Calculated properties

Task: estimate the r²SCAN-D4//ωB97X-D3(BJ) result for the gas-phase dissociative electron attachment e⁻ + GeMe3(SiCl3) → GeMe2(SiCl3)⁻ + CH3 (remark: not checked against measurements).
Answer: thermodynamic threshold energy at 0 K 0.77 eV

Task: estimate the r²SCAN result for an O atom (neighbours Ga at 1.82 Å (which has 4 O), In at 2.14 Å (5 O), In at 2.20 Å (6 O)) in non-crystalline InGaZnO$_4$ formed by cooling at 270 kelvin per picosecond (defect-free, quenched sample 4) (remark: not checked against measurements; a learned potential made the glass).
Answer: initial-state chemical shift of the O 1s binding energy from its mean in the defect-free film -0.52 eV

Task: estimate the r²SCAN result for an ordered alloy with Sb on 1 of 4 As sites in GaAs [No. 216] (neutral Ga4As3Sb cell of symmetry P-43m, in tension along [111], other stresses relaxed).
Answer: strain energy at 1% tensile strain 1.0 meV atom⁻¹, strain energy at 2.5% tensile strain 5.9 meV atom⁻¹, strain energy at 5% tensile strain 22.9 meV atom⁻¹, strain energy at 7.5% tensile strain 49.3 meV atom⁻¹, strain energy at 10% tensile strain 83.4 meV atom⁻¹ and strain energy at 12.5% tensile strain 123.2 meV atom⁻¹

Task: estimate the HSE06-D3(BJ)//r²SCAN+rVV10 result for the reaction O-H* + Hf(NMe2)4 → O-Hf(NMe2)3* + HNMe2 (Hf(NMe2)4 = tetrakis(dimethylamido)hafnium) at a full inhibitor layer of butyltrihydroxysilane (bound by Si(nBu)(OH)3 + H* → SiC4H11O2* + H2O; 2.8 per nm²) on amorphous SiO$_2$ with 4.1 OH/nm² (1.45 nm² cell) (remark: not checked against measurements; an unconfirmed saddle; one patch of a glass that a learned potential made; the slab has a lower form).
Answer: TS energy relative to separated reactants -0.36 eV and activation barrier from the adsorbed state 0.94 eV

Task: estimate the DD-r²SCAN result for a Hf self-interstitial ($\mathrm{Hf_{i}}$) in monoclinic HfO$_2$ (net spin 1 μB at charge +1 and 0 μB at charge 0, in a metastable form at charge 0) (remark: such values missed their lab check).
Answer: E(q = +1, R$_{eq}$ of q = 0) − E(q = +1, R$_{eq}$ of q = +1) 0.80 eV, Huang-Rhys parameter for charge state +1, from the relaxed geometry of charge state 0 23, effective vibrational energy ħΩ of the charge +1 state along the +1/0 configuration coordinate 27 meV, E(q = 0, R$_{eq}$ of q = +1) − E(q = 0, R$_{eq}$ of q = 0) 0.67 eV, Huang-Rhys parameter for charge state 0, from the relaxed geometry of charge state +1 19 and effective vibrational energy ħΩ of the charge 0 state along the +1/0 configuration coordinate 24 meV

Q: What does transition-state theory on rev-vdW-DF2//r²SCAN+rVV10 give for MoF6 adsorbed on Ru(0001), with a quarter layer of O in hcp hollows (2×2) (1.01 nm² cell, gas at 10 Pa) (remark: not checked against measurements)?
A: The common logarithm of the fraction of sites occupied by the intact molecule at equilibrium at 250 °C, disregarding reactions is -7.1.

Q: What does DD-PBE0 on HSE06 geometries give for a silicon–germanium divacancy (VSi–VGe) in zincblende SiGe (an ordered alloy, charge -2, spin 1, about Cs symmetry, nucleus: Si with 3 Ge at 2.47 to 2.62 Å and 2 Si at 2.77 to 2.79 Å, 4.33 Å from the atom with the most spin) (remark: rough, as it's sensitive to the k-mesh; the isotropic part lacks core polarization)?
A: The isotropic hyperfine constant a(²⁹Si) is -57.2 MHz and the silicon-29 dipolar hyperfine coupling constant (A∥ − A$_{iso}$)/2 is -0.44 MHz.

Task: estimate the r²SCAN+rVV10 result for Nb replacing Ti at the 180° (110) DW in tetragonal-phase PbTiO$_3$ (with a and b clamped to SrTiO3, charge +1, defect at (0.5, 0.5, 0.5) of the non-polar parent's cell, one defect per 91 Å² of wall) (remark: not checked against measurements).
Answer: intrinsic domain-wall motion barrier (no defect) for the same wall area 0.339 eV

Q: What does r²SCAN+rVV10//rev-vdW-DF2 give for the surface reaction NH$_3$(ads) + Cl(ads) → NH$_2$(ads) + HCl(ads) on Mo(110) bearing 8.9 preadsorbed Cl per nm² (1.12 nm² cell) (remark: the same calculation in rev-vdW-DF2 missed its lab check on clean surfaces' barriers; the barrier may be too high, as the path starts above the reactants' lowest state; the layer rearranges into a higher form than its reference, and a lower one may exist; it binds differently on the clean surface; the clean surface's value is doubtful)?
A: The TS energy shift, covered minus clean surface, gas-referenced is 1.61 eV.

Q: What does harmonic transition-state theory on RPBE//rev-vdW-DF2 give for the reaction NH2N* → NHN* + H* on N-terminated ε-TaN(10-11)?
A: The log10 k$_{fwd}$ (s⁻¹) at 200 °C is 3.0, the log10 k$_{fwd}$ (s⁻¹) at 300 °C is 4.7, the log10 k$_{fwd}$ (s⁻¹) at 400 °C is 5.9 and the 300 °C reverse rate constant per site at unit coverages, log10(k/s⁻¹) is -3.9.

Q: What does a collision-limit estimate on CCSD(T)//PBE0-D3(BJ) give for the gas-phase reaction NH2Cl → NHCl + H (remark: not checked against measurements)?
A: The upper limit of log10 k∞ (k∞ in s⁻¹) at 200 °C is -25.6, the upper limit of log10 k∞ (k∞ in s⁻¹) at 300 °C is -18.2 and the upper limit of log10 k∞ (k∞ in s⁻¹) at 400 °C is -13.0.

Q: What does r²SCAN give for an O atom (bonded to 2 In and 1 Ga; 3.48 Å from the defect) at an O vacancy holding one H (charge -1; as H on metal; the missing O was bonded to 2 In and 1 Ga; nearest metals Ga at 1.8 Å, In at 2.2 Å, In at 2.4 Å, Ga at 3.4 Å and Zn at 3.5 Å) in non-crystalline In–Ga–Zn oxide with [In]:[Ga]:[Zn] = 3:1:2 (remark: such values missed their lab check; a learned potential made the glass; it may ionize in a larger cell; metals trap two of the electrons, and in HSE06 such forms are almost never as stable as charge +1; the sign means little, as η is near 1)?
A: The ¹⁷O quadrupolar coupling constant C_Q is 5.10 MHz and the quadrupolar asymmetry parameter η$_Q$ is 0.96.